First-principles data

r²SCAN+rVV10 run on LaIrPt (Imma) finished: ΔE_f = -0.9 eV atom⁻¹
MACE-MPA-0+D3(BJ) (machine-learned potential) run on MgCd₃S₂Te₂ (#42) finished: ΔE_f = -0.6 eV atom⁻¹
r²SCAN run on Al₄PAsSb₂ (#38) finished: ΔE_f = -0.4 eV atom⁻¹
MACE-MPA-0 (machine-learned potential) run on AlYGaSn (#47) finished: ΔE_f = -0.4 eV atom⁻¹
r²SCAN+D3(BJ)-ATM run on Cs₂SeF₂Br₃Cl (#42) finished: ΔE_f = -1.6 eV atom⁻¹
rSCAN run on Sc₂MoB₆ (#191) (remark: doubtful: it includes the strain energy of another functional's geometry) finished: ΔE_f = -0.9 eV atom⁻¹
r²SCAN run on Y₄AgAl₃ (#139) finished: ΔE_f = -0.4 eV atom⁻¹
vdW-DF2 run on Ti₄AuIn₃ (#123) finished: ΔE_f = -0.1 eV atom⁻¹
TM run on NaSrBi (F-43m) finished: ΔE_f = -0.7 eV atom⁻¹
optB88-vdW run on Ba₂CaSnSe₃S (#6) finished: ΔE_f = -1.8 eV atom⁻¹
rMS-RPBEl run on B19 TiPt (#51) finished: ΔE_f = -1.0 eV atom⁻¹
SevenNet-l3i5 (machine-learned potential) run on ZrNbMoN₃ (#164) finished: ΔE_f = -1.0 eV atom⁻¹
DFT-LDA run on LaAuAl₆ (#123) finished: ΔE_f = -0.4 eV atom⁻¹
HSE run on AgPdO₂ (#47) (remark: doubtful: it includes the strain energy of another functional's geometry) finished: ΔE_f = -0.2 eV atom⁻¹
r²SCAN+D3(BJ) run on K2PCl5 (I4mm) finished: ΔE_f = -1.5 eV atom⁻¹
GGA-PBEsol run on Rb₃Sc₂AlSb₃H₃ (#146) finished: ΔE_f = -0.4 eV atom⁻¹
HSE run on MgLa₂SiO₆ (#87) finished: ΔE_f = -3.3 eV atom⁻¹
RPA@r²SCAN run on KLiZnO2 (P3m1) finished: ΔE_f = -1.7 eV atom⁻¹
WC run on CsRbSrSe₂O₈ (#160) finished: ΔE_f = -1.4 eV atom⁻¹
HSE run on InGa2Al2As5 (I-4m2) finished: ΔE_f = -0.5 eV atom⁻¹
mBEEF run on ScRhCd₄ (#216) finished: ΔE_f = -0.1 eV atom⁻¹
GGA-PBEsol run on BaPtGaSn₂ (#107) finished: ΔE_f = -0.7 eV atom⁻¹
r²SCAN run on Be₂CdHgTe₄ (#82) finished: ΔE_f = -0.4 eV atom⁻¹
MACE-MPA-0 (machine-learned potential) run on KZn₂AlO₄ (#121) finished: ΔE_f = -2.0 eV atom⁻¹
GGA-PBEsol run on Sc₃InO₆ (#164) finished: ΔE_f = -3.0 eV atom⁻¹
r²SCAN run on KY₂FeO₆ (#148) finished: ΔE_f = -2.5 eV atom⁻¹
AM05 run on NiZnSi (#131) finished: ΔE_f = -0.2 eV atom⁻¹
r²SCAN run on W₆GeSi₂ (#189) finished: ΔE_f = 0.1 eV atom⁻¹
optB88-vdW run on TiRu₃RhAl₃ (#38) (remark: doubtful: it includes the strain energy of another functional's geometry) finished: ΔE_f = -0.8 eV atom⁻¹
rVV10 run on SnGe₂S₅Te (#1) finished: ΔE_f = -0.3 eV atom⁻¹
AM05 run on MnRhPtSn (#216) (remark: doubtful: it includes the strain energy of another functional's geometry) finished: ΔE_f = -0.3 eV atom⁻¹
MS2 run on InGa₄P₃As₂ (#160) (remark: doubtful: it includes the strain energy of another functional's geometry) finished: ΔE_f = -0.3 eV atom⁻¹